With PBEsol, we obtain for a neutral missing tungsten atom in N2 Ta1 W1 in Imm2, no. 44 (supercell of 32 atoms) an average DOS within approximately ±0.4 eV of the Fermi level of 0.225 states/eV per atom.
With r2SCAN+D3(BJ), we obtain for oxygen-site nitrogen (3-fold site) in Al2 As2 O7 Rb2 in Imm2, no. 44 (7.14% N doping) a net spin magnetic moment per cell of 1 Bohr magnetons and a maximum local spin moment of 0.564 Bohr magnetons.
With PBEsol, we obtain for oxygen-site nitrogen (next to 1 Cu and 1 La) in Cu1 La1 O4 Sr1 in I4mm, no. 107 (5% N doping) a cell parameter a of 3.833 angstrom, a lattice parameter c of 12.28 angstrom, an average nearest-neighbor distance at the 2-coordinate dopant site of 2.135 angstrom and a volumetric strain based on volume per atom of -0.084 %.
Calculations on N6 Nb3 Ta2 V1 in P3m1, no. 156 with PBEsol yield a theoretical HOMO-LUMO gap of 0.000 eV.